First-principles data

According to DFT-HSE06, the (110) surface of Al2Ca3P4 in C2/c (terminated by Ca over P, from the bulk band edges) has an E_vac − E_CBM of 1.87 eV.
According to DFT-r2SCAN, the (001) surface of Zr3Sc2C4 in C2/m (terminated by Sc over C) has a Δz of surface Sc (positive away from the slab center) of -0.11 Å.
According to DFT-HSE06, the (112) surface of magnesium chromate(VI) in Cmcm (terminated by O over O, from the bulk band edges) has an ionization potential of 9.13 eV.
At the r²SCAN with HSE06 band edges level, Ba-site K in ZnLa2BaS5 in I4/mcm (remark: further charges may be stable) shows a trap level Et − Ev (+1/−1) of 0.34 eV and a trap depth Ec − Et (+1/−1) of 1.99 eV.
At the DFT-r2SCAN level, the (101) surface of MnLa2BaS5 in I4/mcm (terminated by a half layer of S over S and La) shows a computed surface electronic gap of 1.59 eV.
At the DFT-HSE06 level, the Al–B complex (Al(Si)–B(Si)) in zinc-blende carborundum shows a trap level Et − Ev (0/−1) of 0.50 eV, a trap depth Ec − Et (0/−1) of 1.72 eV, a trap level Et − Ev (−1/−2) of 1.01 eV and a trap depth Ec − Et (−1/−2) of 1.22 eV.
According to DFT-r2SCAN, the (0001) surface of Ga3Sc5 in P6_3/mcm (terminated by a half layer of Sc over Sc3Ga3) has a directionally averaged tensile surface stress of 0.1 N/m.
At the r²SCAN with HSE06 band edges level, O vacancy in Sr3ZnPdO6 in R-3c shows an emission FWHM at 300 K for electron capture in charge state +1 of 0.56 eV.
According to DFT-HSE06, the (100) surface of Sr3GeO in Pnma (ending in 2 Sr over Ge, from the bulk band edges) has an ionization potential of 1.75 eV.
At the r²SCAN+rVV10 level, MnCr2Se6 in C2/m shows an exfoliation energy (E_exf) of 25.4 meV Å⁻², an exfoliation energy of 91 meV/atom, an exfoliation energy for a more favorable stacking order of 25.9 meV Å⁻², a monolayer density of states at the Fermi level of 0.41 per eV per atom and a monolayer work function of 5.92 eV.
According to DFT-r2SCAN, the (010) surface of MnCeSi2 in Cmcm (terminated by Si over Ce) has a specific surface energy of 1.45 J/m2.
At the r²SCAN+rVV10 level, BiBrCl4 in C2/c shows a computed minimum direct band gap of 2.71 eV and a computed band-gap energy (incl. SOC) of 2.28 eV.